Simulation summary

formula	space group	system	method	result
covellite copper(II) sulfide	P6₃/mmc, no. 194	neutral Cu-on-S antisite (5-fold site), supercell of 36 atoms, under copper-rich conditions	PET-MAD-S 1.6 (machine-learned potential)	defect formation energy 2.9 eV
SnGeO4	P-421m	-	DFT-LDA	calculated largest energy gap near the Fermi level 1.016 eV; calculated electronic gap between occupied and empty levels 1.016 eV
Al6AsP3Sb2	C2	-	GGA-PBEsol	conduction-band effective mass 0.32 m_0
In3PAs2	Imm2	(010) surface, 12.8 Å film	GGA-PBEsol	E_vac − E_CBM 4.2 eV